Simulation summary

Within GGA-PBEsol, AgCl (R3m) is found to have an energy of formation of -0.41 eV/atom. Experiment gives AgCl (chlorargyrite, Fm-3m) a formation enthalpy of -127.1 kJ/mol (298.15 K).

Ta<sub>5</sub>Nb<sub>2</sub>N<sub>7</sub> (P-6m2) was studied in r²SCAN, where its energy of formation equals -1.34 eV/atom.